Cr2Te4Zr in No. 12 by r2SCAN+rVV10 => magnetic moment 1.10 μB/atom
Ti8CrGe2 in Immm by DFT-r2SCAN => magnetic moment 0.00 μB/atom
AmCs2O12Te3 in No. 166 by DFT-r2SCAN => magnetic moment 0.00 μB/atom
NpRb3Te8Y3 in No. 166 by r2SCAN+rVV10 => magnetic moment 0.20 μB/atom
AgAsNi2O6 in No. 146 by r2SCAN+U => magnetic moment 0.00 μB/atom
GeNi2V in No. 123 by DFT-r2SCAN => magnetic moment 0.61 μB/atom
CeCsGaSe4 in No. 11 by r2SCAN+rVV10 => magnetic moment 0.00 μB/atom
Cs2F4NpO2 in No. 12 by r2SCAN+U => magnetic moment 0.11 μB/atom